Calculated properties

1. La6SbSe5 in C2/m, monoclinic: r²SCAN+rVV10 wavelength of the reflectance dip 620 nm, reflectivity at the dip wavelength 13 %
2. La4Rh3Au in Pmm2: r²SCAN Au 5d electron count per atom (filled states) 9.5, normalized first moment of the occupied Au 5d projected density of states about EF -5.30 eV
3. SnGeO3 in R-3: r²SCAN+rVV10 effective mass of electrons 0.96 mₑ
4. perovskite potassium cobalt fluoride: HSE06 computed direct band gap 5.11 eV